- Na3Al2V3O12 (Ia-3d): DFT-r2SCAN net spin moment 0.0 Bohr magnetons per atom
- Co2Nd2NaSi2 (I4/mmm): r2SCAN+rVV10 mean specific surface energy of the Wulff polyhedron 0.81 J/m^2, relative area of the most exposed facet family in the Wulff construction 56 %, particle flatness (Wulff model) 3.02, equilibrium crystal shape (ECS) elongation 1, sphericity Ψ of the equilibrium particle shape 0.76, formation energy of a 5 nm nanoparticle -0.359 eV atom⁻¹
- GaTeI (Pnnm): DFT-HSE06 calculated bandgap 2.4 eV
- TlRb3F4 (Pm-3m): DFT-r2SCAN D_calc 5.04 g cm⁻³, signed distance to the hull of all other phases (positive above) 11 meV per atom, E_coh 3.59 eV atom⁻¹
- TiZn2O4 (I-42d): DFT-HSE06 calculated bandgap 5.0 eV; vs experimental value: TiZn2O4 (cubic inverse spinel, Fd-3m): optical gap 3.44 eV (direct Tauc plot, phase assigned within multiphase powder, diffuse reflectance Tauc plot)
- Ni2Mo3O8 (P63mc): r2SCAN+rVV10 D_calc 6.35 g cm⁻³, signed distance to the hull of all other phases (positive above) 10 meV per atom, E_coh 5.75 eV atom⁻¹
- Pt6Ru3Ti7N3 (Pm-3m): DFT-r2SCAN average volume per atom 13 Å³/atom
- AuAg32Li7F40 (P2): DFT-r2SCAN D_calc 7.05 g cm⁻³, signed distance to the hull of all other phases (positive above) 33 meV per atom, E_coh 3.24 eV atom⁻¹
- Hf6ON2 (P-31m), (11-21) surface: DFT-r2SCAN surface energy 1.8 J/m^2
- V3S4 (P1): DFT-r2SCAN max. atomic moment 2.23 μ_B, volume magnetization μ0M 0.03 T, Fermi-level spin polarization magnitude 5 %
- ordered In0.5Ga0.5N (P-421m): DFT-r2SCAN formation energy per atom -0.3 eV atom⁻¹
- YbSr6Ba2S9 (P-31m): DFT-HSE06 calculated fundamental gap including spin–orbit effects 0.94 eV
- Sn(PO4)(OH)·H2O (P21/c): DFT-r2SCAN self-trapped hole (STH) binding energy 1.35 eV, STH level depth 2.97 eV, depth of the small hole polaron state localised on oxygen 2.97 eV
- Zr8ON8 (R3m): DFT-r2SCAN shear modulus G 120 GPa, tensile modulus 305 GPa
- Be3Li10O8 (P2/c): DFT-r2SCAN shear modulus G 61 GPa, tensile modulus 149 GPa
- Re8AgTe8Se8Cl31 (P1), anion: Cl: HSE06+D3 energy change on hydrolysis to give HCl 0.14 eV per H₂O
- Fe3MnBTe2Cl2 (P3m1): DFT-r2SCAN calculated bandgap 0.0 eV
- WS2 (P-62c): DFT-HSE06 calculated bandgap 1.8 eV; vs experimental value: WS2 (layered hexagonal): band gap 1.35 eV (indirect, bulk)
- TaCuPr2O6 (P21/c): DFT-r2SCAN average volume per atom 13 Å³/atom
- Rb2NaCa4CuI12 (C2/m): r2SCAN+rVV10 net spin moment 0.0 Bohr magnetons per atom
- ScGe2 (Cmcm): DFT-PBEsol D_calc 5.92 g cm⁻³, DOS at EF 0.37 per eV per atom
- Ti8C2N5 (Immm): DFT-r2SCAN incompressibility 257 GPa
- InTa3C2S2 (R-3m): DFT-r2SCAN net spin moment 0.0 Bohr magnetons per atom
- Ba3Ge2S2 (P2/c): DFT-r2SCAN shear modulus G 17 GPa, tensile modulus 43 GPa
- YB4 (P4/mbm), (201) surface: DFT-r2SCAN surface energy 2.1 J/m^2
- Be7C2N2 (Pmma): DFT-r2SCAN calculated bandgap 1.9 eV
- LiCa6Mg4ScS12 (C2): r2SCAN+rVV10 formation energy per atom -2.1 eV atom⁻¹
- Th2Co14B (P42/mnm): DFT-r2SCAN formation energy per atom -0.1 eV atom⁻¹
- LiNaCsSb (P21/m): r2SCAN+rVV10 D_calc 3.45 g cm⁻³, signed distance to the hull of all other phases (positive above) 16 meV per atom, E_coh 2.20 eV atom⁻¹
- MgIrO4 (P21/c): DFT-r2SCAN equilibrium crystal shape (ECS) elongation 1.5, particle flatness (Wulff model) 1.02, relative area of the most exposed facet family in the Wulff construction 55 %, mean specific surface energy of the Wulff polyhedron 1.22 J/m^2, formation energy of a 5 nm nanoparticle -1.344 eV atom⁻¹, sphericity Ψ of the equilibrium particle shape 0.88
- W2Pb (I4/mmm): DFT-r2SCAN net spin moment 0.0 Bohr magnetons per atom
- ordered Hf0.75Zr0.25O2 (P1), (1-11) surface: DFT-r2SCAN surface energy 1.4 J/m^2